r2SCAN+rVV10 predicts that NdHBr₂ (No. 194) (remark: 4f moments left out) has a magnetic moment of 0.0 μB/atom.

r2SCAN predicts that Ac₃Cu₂Si₄ (No. 12) has a magnetic moment of 0.0 μB/atom.

r2SCAN predicts that pyrochlore gadolinium hafnate has a magnetic moment of 0.0 μB/atom.

r2SCAN+rVV10 gives AgNb₂Se₄ (No. 26) a magnetic moment of 0.0 μB/atom.

r2SCAN predicts that chalcopyrite BeSnP₂ has a magnetic moment of 0.0 μB/atom.

r2SCAN predicts that Pb3Ti2O7 (Cmc21) has a magnetic moment of 0.0 μB/atom.

r2SCAN predicts that ZrSnTe (No. 129) has a magnetic moment of 0.0 μB/atom.

r2SCAN gives Ba3RhZn2 (Cmcm) a magnetic moment of 0.0 μB/atom.

r2SCANh gives HgZn₂Se₃ (No. 43) a magnetic moment of 0.0 μB/atom.

r2SCAN predicts that PrMgTl (P-62m) (remark: 4f moments left out) has a magnetic moment of 0.0 μB/atom.

r2SCAN+rVV10 predicts that Sc₅As₄Te (No. 71) has a magnetic moment of 0.0 μB/atom.

r2SCAN gives KIrSe2 (P-3m1) a magnetic moment of 0.0 μB/atom.

PBEsol gives La₂YIr (No. 62) a magnetic moment of 0.0 μB/atom.

r2SCAN+rVV10 predicts that Ba₅In₄Te₄S₇ (No. 44) has a magnetic moment of 0.0 μB/atom.

HSE06 predicts that Ba₄BiInO₈ (No. 65) has a magnetic moment of 0.0 μB/atom.

r2SCAN gives UHSe (No. 187) a magnetic moment of 1.0 μB/atom.

r2SCAN predicts that Sc₆Ni₅ (No. 71) has a magnetic moment of 0.0 μB/atom.

r2SCAN predicts that Mg₂Te₃O₈ (No. 15) has a magnetic moment of 0.0 μB/atom.

r2SCAN+rVV10 gives defect chalcopyrite cadmium selenogallate a magnetic moment of 0.0 μB/atom.

r2SCAN+U gives CoAs₂O₆ (No. 162) a magnetic moment of 0.0 μB/atom.

r2SCAN+rVV10 gives Sb4Te3Se3 (Cm) a magnetic moment of 0.0 μB/atom.

r2SCAN predicts that AcMn2O6 (P-31m) has a magnetic moment of 0.6 μB/atom.

r2SCAN predicts that CuGa₃As₂Te₂ (No. 115) has a magnetic moment of 0.0 μB/atom.

r2SCANh predicts that ZnInAsTe (R3m) has a magnetic moment of 0.0 μB/atom.